First-principles data

Compound; Space group; Case; Method; Remark; Result
Sn2Ge3SeTe4; Imm2; (010)-oriented surface, 12.0 Å film; HSE06 hybrid DFT; -; calculated Eg 0.3 eV
potassium nickel telluride (K2NiTe2); C2/m; -; r2SCAN meta-GGA; -; bulk modulus B0 26 GPa
La5Ga4Al intermetallic; P4/mmm; (101)-oriented surface, 3.6 Å film; GGA-PBEsol; -; E_vac − EF 3.1 eV
La3AuAg3; Imm2; (010) surface, 9.4 Å film; GGA-PBEsol; -; E_vac − EF 3.3 eV
InAlPSb; P3m1; (11-20)-oriented surface, 6.3 Å film; PBEsol+D3(BJ); doubtful: it includes the strain energy of another functional's geometry; specific surface energy 0.8 J/m2
SrUSe2O8; P-1; neutral O-site vacancy (VO) (site 8 of 8), 24-atom cell, from the pure elements; SevenNet-0 (machine-learned potential); -; defect formation energy 2.3 eV
gold cobalt sulfide (AuCoS2); P63/mmc; (11-20)-oriented surface, 8.3 Å film; HSEsol; -; electron affinity χ 5.2 eV
Be2SnSiAs4; I-4; Ga incorporated on the Be sublattice (GaBe) (site 2 of 2), 1 in 10; HSE06 hybrid DFT; doubtful: it includes the strain energy of another functional's geometry; energy of substitution 1.0 eV
CuZn2Al; -; (100) film, about 9 Å thick (on the ordered crystal's own axes); GGA-PBEsol; -; E_vac − EF 4.5 eV
YScN2; Pmm2; neutral Sc-on-Y antisite (site 3 of 4), 32-atom cell; r2SCAN meta-GGA; -; "calculated largest spacing between adjacent energy levels near the Fermi level 0.463 eV; calculated energy separation between the highest filled and lowest empty states 0.463 eV"
SrMg6In6 intermetallic; C2/m; neutral Mg-site vacancy (VMg) (site 2 of 3), 26-atom cell; TM; -; N(E) within ~0.4 eV of EF 0.436 states/eV per atom
Pb2Cd2S3Se; R-3m; Sb incorporated on the Se sublattice (SbSe), 1 in 4; HSE06 hybrid DFT; -; energy of substitution 2.3 eV
RhCo2; P4/nmm; (100) surface, 3.9 Å film; GGA-PBEsol; -; E_vac − EF 4.6 eV
beta-InSe; -; C incorporated on the Se sublattice (CSe), 1 in 16; RS-DDH; -; calculated energy separation between the highest filled and lowest empty states 0.744 eV
platinum lead silicide (Pt5PbSi); P4/mmm; neutral Pt-on-Si antisite defect (PtSi), 28-atom cell; GGA-PBEsol; -; N(E) within ~0.4 eV of EF 0.525 states/eV per atom
V6IrAl intermetallic; Pm-3; neutral Ir-on-Al antisite defect (Ir_Al), 32-atom cell; r2SCAN meta-GGA; -; N(E) within ~0.4 eV of EF 0.875 states/eV per atom